Calculated properties

When Ba2PdSn4Zn3 (P-4m2) is calculated with r²SCAN, the interband ε2 (3 eV) is 13 and the interband ε2 (5 eV) is 7.0.

When C4NSc8 (R-3m) is calculated with r²SCAN, the interband ε2 (3 eV) is 8.4 and the interband ε2 (5 eV) is 7.4.

We ran r²SCAN on In14SnZn (P4/mmm) and found that its interband ε2 (3 eV) is 4.3 and its interband ε2 (5 eV) is 0.87.

We ran r²SCAN on La2MgOSc (P4/mmm) and found that its interband ε2 (0.5 eV) is 40, its interband ε2 (0.75 eV) is 33, its interband ε2 (1 eV) is 35, its interband ε2 (1.25 eV) is 22, its interband ε2 (1.5 eV) is 16 and its interband ε2 (2 eV) is 22.

We ran r²SCAN on Au4In (C2/m) and found that its interband ε2 (3 eV) is 7.3 and its interband ε2 (5 eV) is 4.7.

When Ga3Hf3NiRh2 (P-62m) is calculated with r²SCAN, the interband ε2 (0.5 eV) is 26, the interband ε2 (0.75 eV) is 25, the interband ε2 (1 eV) is 16, the interband ε2 (1.25 eV) is 29, the interband ε2 (1.5 eV) is 29 and the interband ε2 (2 eV) is 22.

When Pd5SrY4 (P4/mmm) is calculated with r²SCAN, the interband ε2 (0.5 eV) is 47, the interband ε2 (0.75 eV) is 13, the interband ε2 (1 eV) is 9.4, the interband ε2 (1.25 eV) is 15, the interband ε2 (1.5 eV) is 16 and the interband ε2 (2 eV) is 9.2.

When Ba3In4Ni4 (I-43m) is calculated with r²SCAN, the interband ε2 (0.5 eV) is 60, the interband ε2 (0.75 eV) is 37, the interband ε2 (1 eV) is 20, the interband ε2 (1.25 eV) is 27, the interband ε2 (1.5 eV) is 21 and the interband ε2 (2 eV) is 16.

When MoTi2Zn (P4/mmm) is calculated with r²SCAN, the interband ε2 (0.5 eV) is 74, the interband ε2 (0.75 eV) is 31, the interband ε2 (1 eV) is 21, the interband ε2 (1.25 eV) is 20, the interband ε2 (1.5 eV) is 24 and the interband ε2 (2 eV) is 22.

When AsNiP2Si (Cm) is calculated with r²SCAN, the interband ε2 (3 eV) is 17 and the interband ε2 (5 eV) is 14.

We ran r²SCAN on Ba2Ge3Mg4Sn (P-4m2) and found that its interband ε2 (0.5 eV) is 23, its interband ε2 (0.75 eV) is 7.9, its interband ε2 (1 eV) is 4.7, its interband ε2 (1.25 eV) is 5.1, its interband ε2 (1.5 eV) is 6.9 and its interband ε2 (2 eV) is 12.

When Eu2OP2Sr2 (I4/mmm) is calculated with r²SCAN+rVV10, the interband ε2 (3 eV) is 7.3 and the interband ε2 (5 eV) is 6.1.

We ran r²SCAN on PSTi (Immm) and found that its interband ε2 (3 eV) is 21 and its interband ε2 (5 eV) is 12.

When HoPtSi (Pnma) is calculated with r²SCAN, the interband ε2 (3 eV) is 12 and the interband ε2 (5 eV) is 9.0.

We ran r²SCAN+rVV10 on AcPdSb (P63/mmc) and found that its interband ε2 (0.5 eV) is 1.4, its interband ε2 (0.75 eV) is 1.3, its interband ε2 (1 eV) is 1.4, its interband ε2 (1.25 eV) is 6.6, its interband ε2 (1.5 eV) is 29 and its interband ε2 (2 eV) is 19.

We ran r²SCAN on Hf5Rh3 (P4/mmm) and found that its interband ε2 (0.5 eV) is 59, its interband ε2 (0.75 eV) is 40, its interband ε2 (1 eV) is 33, its interband ε2 (1.25 eV) is 32, its interband ε2 (1.5 eV) is 29 and its interband ε2 (2 eV) is 20.

When Ti2Ag (I4/mmm) is calculated with r²SCAN, the interband ε2 (0.5 eV) is 21, the interband ε2 (0.75 eV) is 39, the interband ε2 (1 eV) is 34, the interband ε2 (1.25 eV) is 31, the interband ε2 (1.5 eV) is 33 and the interband ε2 (2 eV) is 28.

We ran r²SCAN on C2Ta2V (R-3m) and found that its interband ε2 (0.5 eV) is 45, its interband ε2 (0.75 eV) is 41, its interband ε2 (1 eV) is 28, its interband ε2 (1.25 eV) is 21, its interband ε2 (1.5 eV) is 24 and its interband ε2 (2 eV) is 18.

When Au12BaGa6 (R-3m) is calculated with r²SCAN, the interband ε2 (0.5 eV) is 120, the interband ε2 (0.75 eV) is 77, the interband ε2 (1 eV) is 59, the interband ε2 (1.25 eV) is 41, the interband ε2 (1.5 eV) is 27 and the interband ε2 (2 eV) is 15.

We ran r²SCAN+rVV10 on Sn4AsSe3 (I4/mmm) and found that its interband ε2 (3 eV) is 18 and its interband ε2 (5 eV) is 4.1.

When Cu5GaNi2 (Pbam) is calculated with r²SCAN, the interband ε2 (3 eV) is 9.3 and the interband ε2 (5 eV) is 7.4.

We ran r²SCAN on SrRhZn3 (C2/m) and found that its interband ε2 (0.5 eV) is 85, its interband ε2 (0.75 eV) is 45, its interband ε2 (1 eV) is 28, its interband ε2 (1.25 eV) is 21, its interband ε2 (1.5 eV) is 16 and its interband ε2 (2 eV) is 12.

When Sc4CoRh3 (P4/mmm) is calculated with r²SCAN, the interband ε2 (3 eV) is 9.6 and the interband ε2 (5 eV) is 13.

When B2C2Tm (P4/mbm) is calculated with r²SCAN, the interband ε2 (0.5 eV) is 20, the interband ε2 (0.75 eV) is 16, the interband ε2 (1 eV) is 4.9, the interband ε2 (1.25 eV) is 2.4, the interband ε2 (1.5 eV) is 1.4 and the interband ε2 (2 eV) is 5.9.